Crystal & Space group & System & Functional & Remark & Density of states within about 0.2 eV of the Fermi energy [states/eV per atom] \\
\hline
Ga$_{2}$InBi$_{3}$ & P$\bar{3}$m1, no. 164 & - & DFT-PBE & - & 0.497 \\
Na3Bi2 & C2/c & +2.4% uniaxial strain along [100], other dimensions held & DFT-PBEsol & doubtful & 0.311 \\